DFT results

Q: What does r²SCAN give for MgRhGe2 [Cmcm]?
A: The Rh-4d N(E_F) per eV per Rh atom is 0.43, the Ge-4s N(E_F) per eV per Ge atom is 0.072 and the Ge-4p N(E_F) per eV per Ge atom is 0.29.

Task: estimate the r²SCAN result for CsCmO3 [Pm-3m].
Answer: λ_dip (reflectance) 440 nm and minimum reflectance of the dip 3 %

Q: What does r²SCAN give for Zr2Pd2Cu2InAl [P-4m2]?
A: The n(Zr 4d) per atom summed over filled states is 3.1, the centroid of the occupied Zr 4d PDOS (E_F = 0) is -2.46 eV, the n(Pd 4d) per atom summed over filled states is 9.2, the centroid of the occupied Pd 4d PDOS (E_F = 0) is -3.70 eV, the n(Cu 3d) per atom summed over filled states is 9.7 and the centroid of the occupied Cu 3d PDOS (E_F = 0) is -3.22 eV.

Q: What does r²SCAN give for YRh3Sn2 [P6mm]?
A: The elastic shear modulus is 69.5 GPa, the E is 178 GPa, the Poisson's ratio is 0.28, the ρ is 8.95 g cm⁻³, the bulk modulus B is 133 GPa and the universal elastic anisotropy (A_U) is 0.07.